First-principles data

According to r2SCAN+rVV10, a neutral Se vacancy in LaBiSe3 (Pnma) (at the Se-rich extreme) has an E_form of 2.33 eV.
At the r2SCAN meta-GGA level, a neutral La vacancy in LaCuOSe (P4/nmm) (La-rich) shows an E_form of 8.41 eV.
At the r2SCAN meta-GGA level, a neutral Ca vacancy in Ca2Ag2Zn (Immm) (at the Ca-rich extreme) shows an E_form of 1.89 eV.
According to r2SCAN meta-GGA, a neutral Hf vacancy in Ba2HfO4 (I4/mmm) (at the Hf-rich extreme) has an E_form of 15.90 eV.